Calculated properties

We ran DD-r2SCAN on a substitutional Hf impurity at the In site neighboring a missing Ga atom in monoclinic InGaZnO4 (#10) (ordered cation arrangement, most stable geometry at each charge q) (remark: the supercell may bias an open shell's anisotropy; not checked against measurements) and found that its strain derivative of the defect formation energy, dE_f/dε, for biaxial tension in the (001) plane, q = -1, EF at the VBM is -144 meV/% and its strain sensitivity of the charged-state formation energy at the VBM, q = -1, uniaxial tensile stress along [100], signed per unit tensile strain is -19 meV/%.

We ran rev-vdW-DF2 on MoCp(CO)2(NO) adsorbed on Mo(110) precovered with 11.4 H per nm² (A = 1.75 nm²) (remark: an adsorbed state may be short-lived) and found that its longest C-O bond length in the adsorbate is 1.35 Å, its intramolecular Mo–N bond length of the adsorbed species is 2.00 Å and its intramolecular N–O bond length of the adsorbed species is 1.46 Å.

When H2O on an amorphous SiO2 surface with an Si-CH3 density of 4.1 nm⁻² (molecular adsorbate, areal density 0.69 nm⁻²) is calculated with RPA@PBEsol//r2SCAN+rVV10 (remark: not checked against measurements; one small patch, and a learned potential made the glass), the adsorption energy (negative if bound) is -0.30 eV.

We ran rev-vdW-DF2 on CCN on the (10-15) surface of ruthenium (remark: this method missed its lab check) and found that its formation energy relative to CH4(g), NH3(g) and H2(g) is 2.57 eV.

When N on the Si site in beta-Si3N4 (charge +2, spin 1/2, about Cs symmetry, nucleus: Si with 4 N at 1.73 to 1.75 Å, 3.35 Å from the atom with the most spin, mean of 2 alike) is calculated with PBEsol on HSE06 geometries, the atomic spin population (Voronoi partitioning) is 0.002 electrons.

We ran ωB97M-V//ωB97X-D3(BJ) on the gas-phase dissociative electron attachment e⁻ + MoMeCl → MoCl + CH3⁻ (remark: not checked against measurements) and found that its thermochemical threshold at 0 K is 2.27 eV.

When an a-HfO2 surface after ligand exchange of 6.7 OH/nm² by Br, starting from 6.7 OH/nm² (cell area 1.20 nm²) is calculated with HSE06//r2SCAN+rVV10 (remark: a rebuilt layer, which a real surface needn't reach; one patch of a glass that a learned potential made), the valence band maximum of the slab relative to vacuum is -8.03 eV and the conduction band minimum of the slab relative to vacuum is -3.26 eV.

We ran HSE06 (partly with r2SCAN force constants) + T-matrix and Boltzmann transport on interstitial Mo in diamond cubic Si (Fd-3m) (neutral, 1e20 defects/cm³) (remark: the same calculation in r2SCAN missed its lab check; from a small supercell, whose images affect the defect strongly) and found that its lattice contribution to thermal conductivity at 300 K including boundary scattering with Lb = 20 nm is 11.9 W/m·K, its lattice contribution to thermal conductivity at 300 K including boundary scattering with Lb = 100 nm is 21.0 W/m·K and its lattice contribution to thermal conductivity at 300 K including boundary scattering with Lb = 1000 nm is 33.4 W/m·K.

We ran rev-vdW-DF2 on an antiparallel bilayer of GaSe-type AlS on H-MoTe2 in AbA CbbC stacking (atomic planes listed from the bottom, A/B/C for anions, layers strained to share one in-plane unit cell) (remark: not checked against measurements; sensitive to the choice of valence shells) and found that its energy relative to AbA BaaB stacking is 14.14 meV per unit cell and its interlayer spacing d (between the facing atomic planes) is 3.405 Å.

We ran DFT-r2SCAN on Cu (Fm-3m) (under a constant hydrostatic pressure of 8 GPa, in tension along [111], other stresses relaxed, stress and strain counted from the hydrostatic state) (remark: past the first instability in r2SCAN) and found that its true tensile stress σ at ε = 12.5% is 25.0 GPa, its true tensile stress σ at ε = 15% is 27.7 GPa, its true tensile stress σ at ε = 17.5% is 29.5 GPa, its true tensile stress σ at ε = 20% is 30.6 GPa, its true tensile stress σ at ε = 22.5% is 31.4 GPa and its true tensile stress σ at ε = 25% is 31.6 GPa.

When gaseous Sn(hfac)2 (hfac: hexafluoroacetylacetonato) is calculated with ωB97M-V//PBE0-D3(BJ), the ground-spin-state multiplicity is 1.

We ran ωB97M-V//ωB97X-D3(BJ) on an intermediate of the gas-phase ligand exchange In(CH3)3 + AlI3 → In(CH3)2I + Al(CH3)I2 (singlet, with both the old and the new bonds, off the path) (remark: not checked against measurements) and found that its H − H(separated reactants) at 298 K is -120.0 kJ/mol.